First-principles data

| crystal | space group | theory | result |
|---|---|---|---|
| GdLiSSe | R3m, #160 | DFT-r2SCAN | shear modulus 23.8 GPa; Young's modulus 60.8 GPa; Poisson ratio 0.28; density 5.12 g/cm³; hydrostatic bulk modulus 44.2 GPa; universal anisotropy index 1.3 |
| Ge4Rh4Y3 | Immm, #71 | DFT-r2SCAN | absorption of a small sphere in water (400 to 700 nm) 16 μm²/μm³; absorption of a small sphere in water (700 to 1350 nm) 5.2 μm²/μm³ |
| MnPt4Zn3 | I4/mmm | DFT-r2SCAN | states at Fermi level with spin-orbit coupling 0.20 per eV per atom; cohesive energy with spin-orbit coupling 4.16 eV/atom |
| BaCs2PaSe4 | P2/m, #10 | r2SCAN+rVV10 | computed band gap 0.85 eV |
| KLiReF6 | P-31c | DFT-HSE06 | computed least direct gap 5.57 eV |
| HfO6SrTe | P-31c, #163 | DFT-r2SCAN | mean Bader charge (Sr) 1.72 e; mean Bader charge (Hf) 2.71 e; mean Bader charge (Te) 3.43 e; mean Bader charge (O) -1.31 e |
| K2BeGeSe4 | I-4 | r2SCAN+rVV10 | electron mass (in the ab plane) 3.8 m_e; electron mass (along c) 1.3 m_e |
| Ba4InO | Cmcm | r2SCAN+rVV10 | formation energy -1.17 eV per atom |
| YNi2Al | P63/mmc | DFT-r2SCAN | field gradient Vzz (Al) 3.94 ×10²¹ V/m²; field gradient's asymmetry (Al) 0.00; quadrupole coupling size (Al) 14.0 MHz; highest NQR line (Al) 4.19 MHz |
| YIrSb | Pnma | DFT-r2SCAN | mean Bader charge (Y) 1.73 e; mean Bader charge (Ir) -1.62 e; mean Bader charge (Sb) -0.11 e |
| HfLi2MnS4 | P2/m, #10 | DFT-r2SCAN | energy above hull 33 meV/atom; cohesive energy 4.62 eV/atom; density 4.40 g/cm³; formation energy with spin-orbit coupling -1.550 eV/atom |
| Cs2MnO12P4 | P21/c, #14 | r2SCAN+U shifted to the HSE06 gap | refractive index at long wavelengths 1.59; electronic permittivity 2.51; refractive index at 589 nm 1.60; birefringence at long wavelengths 0.017; birefringence at 589 nm 0.018; Abbe number 74 |